Calculated properties

compound	symmetry	case	method	remark	result
clean monoclinic WO₃(001) substrate after RuO₄ adsorption	-	adsorbed without dissociation, 0.92/nm²	r²SCAN+rVV10	-	surface distortion energy 0.11 eV; distortion energy of the adsorbate, E_dist,ads 0.04 eV; adsorbate-surface interaction energy relative to the deformed fragments -1.01 eV; nonlocal correlation contribution to the adsorption energy (dispersion) -0.35 eV; change in vibrational zero-point energy (ZPE) due to adsorption 0.03 eV; highest-frequency harmonic mode of the adsorbate 996 1/cm
clean (111) surface of copper	-	B atom (bonded to 3 Cl, and to 3 Cu of the surface) of intact adsorbed BCl3, surface concentration Γ = 1.14 nm⁻²	PBEsol ΔSCF on r²SCAN+rVV10 geometries	not checked against measurements	B 1s binding energy shift relative to B bonded to 3 Cl in gas-phase BCl₃, with the work function of the adsorbate-free surface added -3.34 eV
a-Al₂O₃ slab with 7.2 surface OH per nm²	-	reaction O-[C3H9Si]* + MoO2Cl2 → O-MoOCl2(O[C3H9Si])* at a full inhibitor layer of (diethylamino)trimethylsilane (bound by SiMe3(NEt2) + H* → SiC3H9* + C4H11N; 2.7 per nm²), in-plane cell area 1.11 nm²	ωB97M-V//r²SCAN+rVV10	not checked against measurements; one patch of a glass that a learned potential made; the slab has a lower form	transition-state energy relative to the separated reactants 0.82 eV; activation barrier from the adsorbed state 1.44 eV; ΔE_rxn (separated reactants → adsorbed products) -0.48 eV
the gas-phase reaction SeMe(OSiMe3) → SeMe + OSiMe3	-	-	r²SCAN-D4//PBE0-D3(BJ)	not checked against measurements	enthalpy of bond dissociation at 298 K 255.4 kJ mol⁻¹
α-quartz silicon(IV) oxide	P3₂21, #154	fluorine–fluorine complex (F_O–F_O), +1 charge state, S = 1/2, symmetry close to C1	PBEsol on HSE06 geometries	this charge is never the stable one	summed spin population Σρ(F) 0.11 electrons; summed spin population Σρ(O) 0.29 electrons; summed spin population Σρ(Si) 0.60 electrons
free-standing (111) slab of cubic (Fm-3m) ZrO₂ with 5 cation layers	-	H₂O adsorbed on both faces, 2 per 45 Å² on each	r²SCAN+rVV10	not checked against measurements; the film left that phase as it relaxed, and what it became depends on the search; sensitive to the arrangement of H	effective coordination number (ECN) in cation layer 1, counting from the face with higher E_vac 5.9; effective coordination number (ECN) in cation layer 2, counting from the face with higher E_vac 6.3; effective coordination number (ECN) in cation layer 3, counting from the face with higher E_vac 6.5; effective coordination number (ECN) in cation layer 4, counting from the face with higher E_vac 6.5; effective coordination number (ECN) in cation layer 5, counting from the face with higher E_vac 6.2
a single Cu adatom on Ru(0001) with Ag in a quarter of its top layer	-	-	RPBE	the same calculation in r2SCAN+rVV10 missed its lab check on metal adatoms; the added element's arrangement is assumed	E_b of the adatom relative to the free atom (negative = bound) -2.802 eV
gas-phase dissociation AlH(OSiMe3) → Al(OSiMe3) + H	-	-	B2GP-PLYP-D3(BJ)//ωB97X-D3(BJ)	not checked against measurements	energy required to break the bond at T = 0 K 1.41 eV
B⁻ production from gas-phase BF by electron attachment with F atom loss	-	-	r²SCAN-D4//ωB97X-D3(BJ)	not checked against measurements	thermochemical threshold E_th(0 K) 7.15 eV
the gas-phase reaction Bi(NEt2)3 → Bi(NHEt)(NEt2)2 + C2H4	-	-	transition-state theory on PBE0-D3(BJ)	not checked against measurements	lg(k∞/s⁻¹) at T = 200 °C -13.8; lg(k∞/s⁻¹) at T = 300 °C -9.1; lg(k∞/s⁻¹) at T = 400 °C -5.7
Ca and Sn co-doped wurtzite GaN (12.5% and 12.5% of cation sites, respectively)	-	fully relaxed, single Ga₃₆Ca₆Sn₆N₄₈ SQS	DFT (LDA)	not checked against measurements	electromechanical coupling coefficient k_t² 4.0 %
the aqueous equilibrium [Ir(H2O)6]³⁺ + Cl⁻ ⇌ [IrCl(H2O)5]²⁺ + H2O	-	-	ωB97M-V/C-PCM//B3LYP-D4 with no outer waters	the same calculation in ωB97M-V/SMD missed its lab check; a structure keeps a stray imaginary mode	common logarithm of the equilibrium binding constant at 25 °C 19.3
LuPt	Pnma, #62	relaxed using the r2SCAN functional, b the shortest axis and a the longest	LAK + Boltzmann transport with a constant relaxation time	the same calculation in r2SCAN missed its lab check on Hall coefficients for a constant mean free path; a component's sign depends on the scattering that is assumed	initial slope dρ_H/dB of the ordinary Hall resistivity for B ∥ a at 295 K (negative if electron-like) 0.564 ×10⁻¹⁰ m³/C; ordinary Hall coefficient for B ∥ b and ω_cτ ≪ 1 at 295 K (R_H < 0 for electrons) 0.668 ×10⁻¹⁰ m³/C; low-field ordinary Hall coefficient R_H at 295 K for B ∥ c 1.80 ×10⁻¹⁰ m³/C; ordinary R_H at 295 K (low-field limit, directional average, negative if electron-like) 1.01 ×10⁻¹⁰ m³/C
GaAs (gallium monoarsenide)	-	gallium-site zirconium (Zr_Ga)	DD-RSH-CAM	spin-orbit coupling matters here, and is left out; less sure for a partly filled d or f shell; this method missed its lab check	(+/0) level relative to the valence band maximum 1.10 eV; (+/0) level's depth below the conduction band minimum 0.48 eV
single V atom adsorbed on Co(0001)	-	-	transition-state theory on r²SCAN+rVV10 with RPBE's prefactor	this method missed its lab check on barriers; functionals disagree on its spin	site-to-site jump frequency per path along the easiest direction at 25 °C 3.9e+10 s⁻¹; site-to-site jump frequency per path along the easiest direction at 100 °C 9.5e+10 s⁻¹
gas-phase reaction Al(dmap)Cl2 → Al(CH3)Cl2 + CH3N(CH3)CH2CHO	-	dmap: 1-dimethylamino-2-propoxide	CCSD(T)//PBE0-D3(BJ)	not checked against measurements	ΔH_298K of reaction 306.8 kJ mol⁻¹
the reaction MoF6* + H* → MoF5* + HF* on Si-terminated Mo5Si3(110)	-	-	harmonic transition-state theory on r²SCAN+rVV10//rev-vdW-DF2	the same calculation in rev-vdW-DF2 missed its lab check on barriers; a much lower path may exist; DFT didn't follow the whole path	log10 of the forward rate constant in s⁻¹ at 200 °C, per site at unit coverages -9.2; log10 of the forward rate constant in s⁻¹ at 300 °C, per site at unit coverages -5.4; log10 of the forward rate constant in s⁻¹ at 400 °C, per site at unit coverages -2.7; log10(k_rev/s⁻¹) at 300 °C, per site at unit coverages -1.1
O-deficient, Sr-doped monoclinic Hf₀.₅Zr₀.₅O₂ (P21/c), 3.12% of cation sites holding Sr and 1.56% of O sites empty for charge neutrality	-	epitaxially strained to the (111) plane of the polar phase at +1% biaxial strain, in its own lowest-energy orientation, single Zr₁₆Hf₁₅SrO₆₃ SQS	r²SCAN+rVV10	-	effective CN of Sr 5.8; mean Sr bond length 2.413 Å; effective CN of Hf 6.6; mean Hf bond length 2.118 Å; effective CN of Zr 6.5; mean Zr bond length 2.131 Å
the reaction CH2C(CH2)NCHC* → CH2C(CH2)N* + CHC* on Si-terminated NiSi2(111)	-	-	optB88-vdW//rev-vdW-DF2	not checked against measurements	reaction energy relative to isolated adsorbed species, without coadsorbate interactions 0.41 eV
clean (110) surface of molybdenum	-	adsorbed product of the step Cu(acac)2 → Cu(acac)* + acac*, surface concentration Γ = 0.89 nm⁻²	r²SCAN on r²SCAN+rVV10 geometries	the product may have lower forms	work function of the adsorbate-covered surface 3.22 eV
wurtzite AlN alloyed with Sb at 33.3% of the cation sites	-	unstressed single-domain crystal, disorder represented by a single Al₃₂Sb₁₆N₄₈ quasirandom cell	DFT-r2SCAN	the same calculation in r2SCAN+rVV10 missed its lab check; the gap is narrow, which makes responses unsure; functionals disagree widely	d33 piezoelectric coefficient 2.7 pm/V; effective thin-film piezoelectric constant d33,f, clamped in plane, along c 2.68 pm/V
InGaZnO₄ (amorphous, low density, 5.24 g/cm³)	-	O atom (bonded to 1 In, 1 Ga and 2 Zn at 1.87 to 2.09 Å), defect-free, melt-quenched sample 6	LAK on r²SCAN geometries	such values missed their lab check; a learned potential made the glass	C_Q (e²qQ/h) of ¹⁷O 2.99 MHz
diamond cubic Si	Fd-3m	In on Si's site next to interstitial C, charge -1, Cs symmetry, local vibrational mode: the 3rd highest of 3, mostly of atoms other than the defect's C	PBEsol at r²SCAN's lattice	-	harmonic wavenumber for a supercell of 64 lattice sites with single-k-point sampling 534 1/cm
H₂O* + Cl* reaction yielding HCl* + OH* on the Si-terminated (021) face of TiSi₂ in the C49 structure (axis convention a < c < b)	-	-	optB88-vdW//rev-vdW-DF2	the same calculation in rev-vdW-DF2 missed its lab check	activation energy relative to the separately adsorbed reactants 0.72 eV